In4NP3 (P3m1), (11-20) surface, 10.0 Å film; r2SCAN meta-GGA; valence band maximum below the vacuum level 5.37 eV
tetragonal ordered Mg$_{0.5}$Zn$_{0.5}$Te (I$\bar{4}$2d, tetragonal), (110) surface, 15.5-Å-thick slab; r2SCAN+rVV10; valence band maximum below the vacuum level 5.75 eV
monoclinic PtS$_2$Cl$_2$ (C2/m, monoclinic), 2D sheet, 4L; vdW-DF2; valence band maximum below the vacuum level 7.03 eV
monoclinic KGdPdO$_3$ (C2/m, monoclinic), (100) surface, 18.8-Å-thick slab; HSE06 hybrid DFT; valence band maximum below the vacuum level 4.23 eV
orthorhombic Cs$_2$RbMnO$_4$ (Imm2, orthorhombic), (100) surface, 15.7-Å-thick slab; r2SCAN meta-GGA; valence band maximum below the vacuum level 3.17 eV
orthorhombic Mg$_3$S$_2$Se (Immm, orthorhombic), (100) surface, 9.3-Å-thick slab; r2SCAN meta-GGA; valence band maximum below the vacuum level 5.12 eV
cubic Cs$_2$GeBr$_6$ (Fm$\bar{3}$m, cubic), (110) surface, 11.3-Å-thick slab; PBEsol+D3; valence band maximum below the vacuum level 6.16 eV
rhombohedral ordered In$_{0.5}$Al$_{0.5}$Sb (R3m, rhombohedral), (11$\bar{2}$0) surface, 6.7-Å-thick slab; PBEsol+D3; valence band maximum below the vacuum level 4.73 eV
MgSnBi2(110) surface (I-42d), t_film = 7.1 Å; r2SCAN meta-GGA; valence band maximum below the vacuum level 4.59 eV
monoclinic SrSnS$_2$ (Cm, monoclinic), (010) surface, 8.8-Å-thick slab; DFT (PBEsol); valence band maximum below the vacuum level 3.67 eV
CaP3 (C2/m), (100) surface, 7.9 Å film; HSE06 hybrid DFT; valence band maximum below the vacuum level 4.31 eV
tetragonal NaPoSe$_2$ (I4$_1$/amd, tetragonal), (110) surface, 8.4-Å-thick slab; DFT (PBEsol); valence band maximum below the vacuum level 4.47 eV
ilmenite nickel titanium oxide (R$\bar{3}$, rhombohedral), (11$\bar{2}$0) surface, 5.0-Å-thick slab; r2SCAN+rVV10 (remark: not the ground state); valence band maximum below the vacuum level 6.42 eV
monoclinic VCdI$_4$ (C2/m, monoclinic), 2D sheet, number of layers: 1; r2SCAN+D3(BJ); valence band maximum below the vacuum level 5.43 eV
triclinic K$_2$MnHgCl$_6$ (P$\bar{1}$, triclinic), (110) surface, 14.4-Å-thick slab; r2SCAN meta-GGA (remark: not the ground state); valence band maximum below the vacuum level 6.57 eV
tetragonal CsIF (I4/mmm, tetragonal), (110) surface, 6.2-Å-thick slab; PBEsol+D3; valence band maximum below the vacuum level 4.99 eV
orthorhombic Ti$_3$Pt$_3$Ge$_2$Si (Imm2, orthorhombic), (100) surface, 4.2-Å-thick slab; r2SCAN meta-GGA; valence band maximum below the vacuum level 4.21 eV
orthorhombic boron monoselenide (Fmm2, orthorhombic), 2D sheet, 2L; v2-sregTM (remark: doubtful: the result may owe much to the strain of another method's geometry); valence band maximum below the vacuum level 5.50 eV
trigonal potassium hexahydridosilicate, (11$\bar{2}$0) surface, 10.6-Å-thick slab; r2SCAN meta-GGA; valence band maximum below the vacuum level 3.94 eV
Pb4CdTe5, (100) film, about 8 Å thick ({322} on the underlying cubic axes), with Se for the outermost Te; r2SCAN meta-GGA; valence band maximum below the vacuum level 4.73 eV
monoclinic BaWN$_3$ (C2/m, monoclinic), (110) surface, 14.9-Å-thick slab; r2SCAN meta-GGA; valence band maximum below the vacuum level 2.61 eV
rhombohedral In$_2$ZrI$_6$ (R$\bar{3}$, rhombohedral), 2D sheet, number of layers: 1; rVV10; valence band maximum below the vacuum level 5.70 eV
CdI2, sheet; r2SCAN meta-GGA; valence band maximum below the vacuum level 6.70 eV
HfZrSSe3, neutral Zr vacancy in a sheet, 48-atom cell; HISS (remark: doubtful); valence band maximum below the vacuum level 6.72 eV